Computed values

We ran rev-vdW-DF2 on Ga<sub>3</sub>AlBAs<sub>5</sub> (Imm2, orthorhombic) and found that its hole effective mass m<sub>h</sub>* harmonically averaged over directions is 0.087 m₀.
We ran DFT (PBEsol) on Lu<sub>2</sub>Zr<sub>2</sub>O<sub>7</sub> (C2/m, monoclinic) and found that its hole effective mass m<sub>h</sub>* harmonically averaged over directions is 1.866 m₀.
When NaLi<sub>2</sub>AgI<sub>4</sub> (I-42m, tetragonal) is calculated with DFT (PBEsol), the hole effective mass m<sub>h</sub>* harmonically averaged over directions is 0.983 m₀, the VRH shear modulus G is 3.54 GPa, the VRH Young's modulus is 9.92 GPa, the C<sub>11</sub> is 20.31 GPa and the C<sub>12</sub> is 14.92 GPa.
When Be<sub>2</sub>PAt (I-42d, tetragonal) is calculated with TASK, the hole effective mass m<sub>h</sub>* harmonically averaged over directions is 0.355 m₀.
When Sr<sub>3</sub>AsClBr<sub>2</sub> (P4/mmm, tetragonal) is calculated with LAK, the hole effective mass m<sub>h</sub>* harmonically averaged over directions is 0.448 m₀.
We ran DFT (PBEsol) on B<sub>6</sub>PAs<sub>3</sub>Sb<sub>2</sub> (P3m1, trigonal) and found that its hole effective mass m<sub>h</sub>* harmonically averaged over directions is 0.321 m₀, its VRH shear modulus G is 113.9 GPa, its VRH Young's modulus is 264.0 GPa, its C<sub>11</sub> is 294.7 GPa and its C<sub>12</sub> is 54.16 GPa.
We ran DFT (r2SCAN) on CaPbCdO<sub>2</sub>I<sub>2</sub> (Cm, monoclinic) (remark: doubtful) and found that its hole effective mass m<sub>h</sub>* harmonically averaged over directions is 1.159 m₀.
We ran DFT (PBEsol) on Mg<sub>2</sub>As<sub>2</sub>S<sub>4</sub>BrCl (Cm, monoclinic) and found that its hole effective mass m<sub>h</sub>* harmonically averaged over directions is 2.347 m₀, its VRH shear modulus G is 23.38 GPa, its VRH Young's modulus is 57.03 GPa, its VRH Poisson's ratio is 0.220 and its longitudinal acoustic velocity (polycrystalline average) is 4.330 km s⁻¹.
We ran MS0 on Na<sub>2</sub>TlInF<sub>6</sub> (R3, rhombohedral) (remark: doubtful) and found that its hole effective mass m<sub>h</sub>* harmonically averaged over directions is 3.248 m₀.
When Mg<sub>2</sub>Cd<sub>3</sub>ZnTe<sub>6</sub> (C222, orthorhombic) is calculated with MGGAC, the hole effective mass m<sub>h</sub>* harmonically averaged over directions is 0.386 m₀.
When Al<sub>3</sub>GaSe<sub>2</sub>S<sub>2</sub> (Pm, monoclinic) is calculated with SCAN+rVV10, the hole effective mass m<sub>h</sub>* harmonically averaged over directions is 0.512 m₀.
We ran r2SCAN+SOC on Ag3VS3Se (R3m) and found that its hole effective mass m<sub>h</sub>* harmonically averaged over directions is 0.703 m₀.